First-principles data

Crystal	Space group	Functional	Result
NiRhTa4	I422, #97	DFT (PBEsol)	electronic DOS in a window of about ±0.2 eV centered on the Fermi energy 0.855 states/eV per atom; shear modulus (VRH average) 79.64 GPa; Young's modulus E in the Hill approximation 215.0 GPa; elastic stiffness c11 349.1 GPa; elastic stiffness c12 213.9 GPa; elastic stiffness c13 150.7 GPa
Sr4Mg4SnGe3	Pm	PET-OMAD-S (machine-learned potential)	ΔE_f -0.57 eV per atom
RuTl2Cl2Br4	C2/m, #12	r2SCAN meta-GGA	largest local spin magnetic moment μ_spin 1.510 μB
ScV2	P6/mmm	AM05	calculated bandgap 0.00 eV